First-principles data

Crystal & System & Functional & Ni-H distance (new bond in the first product) [Å] & Ni-H Mayer bond order (new bond in the first product) & Hirshfeld charge on the Ni in the first product [e] & H-Cl distance (new bond in the second product) [Å] & H-Cl Mayer bond order (new bond in the second product) \\
\hline
the gas-phase protolysis NiH(tmeda)Cl + H2 → NiH2(tmeda) + HCl & tmeda: tetramethylethylenediamine & ωB97X-D3(BJ) & 1.46 & 0.97 & -0.15 & 1.28 & 0.99 \\